Simulation summary

BaO₉Si₄ (Ama2, no. 40) | a search for surface states (r²SCAN) | calculated extension of filled surface states into the gap from the valence band edge 0.33 eV